HfTi2SnC2Sb (P2/m) by r2SCAN -> calculated density 7.66 g/cm^3, E_coh 5.98 eV per atom, density of states at the Fermi energy 0.241 per eV per atom
BaMoS4 (I41/a) by vdW-DF3-opt2 -> net magnetic moment μ 0.00 Bohr magnetons per atom
Si4O7Te (P-3) by HSE06 -> calculated Eg^dir 4.72 eV
In4Hf3O12 (P-1) by r2SCAN -> bulk modulus 185 GPa
RbHf2N3 (P-3m1) by r2SCAN -> net magnetic moment μ 0.00 Bohr magnetons per atom
HfZr2Pd2 (P4/nmm) by PBEsol -> calculated VBM–CBM gap 0.00 eV
Ba2Ni2Sn3Sb (Pmma) by r2SCAN -> net magnetic moment μ 0.00 Bohr magnetons per atom
(10-10) HoScRe3Os surface (P6_3mc) by r2SCAN -> surface energy γ 2.38 J m⁻²
RhGeP (Pmn21), (001) surface by r2SCAN -> surface energy γ 1.41 J m⁻²
Cs10Mg7Zn3As10 (Pmm2) by r²SCAN+rVV10 -> net magnetic moment μ 0.00 Bohr magnetons per atom
Sr2Si5N8 (Pmn21) by r²SCAN+rVV10 -> net magnetic moment μ 0.00 Bohr magnetons per atom
FeCo2Si3 (P212121) by r2SCAN -> shear modulus of elasticity 138 GPa, elastic modulus 344 GPa
Mg11InSe8S4 (P1) by DD-RSH-CAM with r²SCAN's spin-orbit coupling -> calculated VBM–CBM gap 1.95 eV
KCaV3O9 (P-6c2) by r2SCAN -> mean atomic volume 17.4 Å³ per atom
LiSiBO4 (I-4) by r2SCAN -> calculated density 2.77 g/cm^3, E_hull (compound itself excluded from the hull) -8 meV atom⁻¹, E_coh 6.17 eV per atom
Pd6GaSb (P4/mmm) by r2SCAN -> bulk modulus 171 GPa